First-principles data

elementary step HCOOH* → HCOO* + H* on Br-covered Mo(110) with 5.3 preadsorbed Br atoms per nm², 1.12 nm² cell
functional: r2SCAN+rVV10//rev-vdW-DF2
remark: the same calculation in rev-vdW-DF2 missed its lab check on clean surfaces' barriers; the layer rearranges into a higher form than its reference, and a lower one may exist
transition-state energy relative to the adsorbed reactant: 0.59 eV
E_a,rev (from separately adsorbed products): 1.71 eV
transition-state energy relative to that on the clean surface, both referenced to the gas phase: 0.62 eV

clean Si(001)-2×1, band of the bend of GeH bonded to three Si (2 modes per cell) at the reacting site after the step PH3(g) → PH2* + H* (at the two atoms of one dimer (bare Si and bare Ge)), 2.4 nm² cell
functional: r2SCAN+rVV10
remark: not checked against measurements; this method's intensities are noisy on Si and Ge, and weak ones by twofold or more; the product may have lower forms
out-of-plane IR intensity per cell: 0.1 km/mol

bare (0001) face of ruthenium, reaction [C5H7O2]* + Ru(C6H6)(chd) → [C5H7O2]Ru(C6H6)* + chd (Ru(C6H6)(chd) = (benzene)(1,3-cyclohexadiene)ruthenium) at a full inhibitor layer of acetylacetone (enol) (bound by Hacac → C5H7O2* + ½ H2; 2.5 per nm²), 1.57 nm² cell, gas at 10 Pa
functional: transition-state theory on r2SCAN+rVV10
remark: not checked against measurements; from a constrained structure, not a true saddle; with estimated vibrations
log10(r_net / s⁻¹) per site at 150 °C, competing reactions neglected: -26.2
log10(r_net / s⁻¹) per site at 250 °C, competing reactions neglected: -21.4
log10(r_net / s⁻¹) per site at 350 °C, competing reactions neglected: -18.1

amorphous phase of In-Ga-Zn-O with 2:1:2 cation stoichiometry, O atom (bonded to 2 In, 1 Ga and 1 Zn at 1.97 to 2.18 Å), defect-free, quenched sample 3
functional: HSE06 on r2SCAN geometries
remark: such values missed their lab check; a learned potential made the glass; the sign means little, as η is near 1
NQCC C_Q for ¹⁷O: -2.14 MHz

clean NiAl(110) slab, surface Al atom (bonded to 6 Ni and 2 Al, and to O of the adsorbate; 0.2 Å above the adsorbate-free surface's top heavy atom) beside reacted MoOCl4 (split into Cl3MoO (on Al and Ni) and Cl (on Al and Ni)), coverage 1.08 per nm²
functional: PBEsol ΔSCF on r2SCAN+rVV10 geometries
remark: its lab check passed, but had no case like this; other products may be lower
Al 2p3/2 relative binding energy (substrate line set to zero): 0.49 eV

amorphous phase of In-Ga-Zn-O with 2:2:1 cation stoichiometry, O atom (of a hydroxyl; neighbours Ga at 1.83 Å (which has 4 O), In at 2.18 Å (5 O); H at 0.986 Å; 0.99 Å from the defect) at interstitial H (charge +1; as a hydroxyl; nearest metals Ga at 2.3 Å, Ga at 2.5 Å, Zn at 2.6 Å, In at 2.7 Å and Zn at 3.2 Å)
functional: HSE06 ΔSCF on r2SCAN geometries
remark: a learned potential made the glass; without the cell's charged background, about 0.2 eV higher per unit of positive charge
O 1s binding energy relative to the average for oxygen in the defect-free film: 1.48 eV

LaIr4B4 (P42/n), r2SCAN structure
functional: PBEsol + Boltzmann transport with a constant mean free path
remark: the same calculation in r2SCAN missed its lab check; so anisotropic that a polycrystal's value can lie far from the mean
initial slope dρ_H/dB of the ordinary Hall resistivity for B ∥ a at 295 K (negative if electron-like): 3.07 ×10⁻¹⁰ m³/C
low-field ordinary Hall coefficient R_H at 295 K for B ∥ c: -32.8 ×10⁻¹⁰ m³/C
directional mean of the ordinary Hall coefficient for ω_cτ ≪ 1 at 295 K (R_H < 0 for electrons): -8.90 ×10⁻¹⁰ m³/C

single gas-phase pair of neutral B and Pd atoms, lowest electronic state found, relative to the separate atoms
functional: scalar-relativistic PBE0
remark: not checked against measurements
interatomic potential energy U(r) at r = 0.125 Å: 10505.2 eV
interatomic potential energy U(r) at r = 0.15 Å: 7616.7 eV
interatomic potential energy U(r) at r = 0.2 Å: 4502.0 eV
interatomic potential energy U(r) at r = 0.25 Å: 2871.5 eV
interatomic potential energy U(r) at r = 0.3 Å: 1889.5 eV
interatomic potential energy U(r) at r = 0.35 Å: 1283.6 eV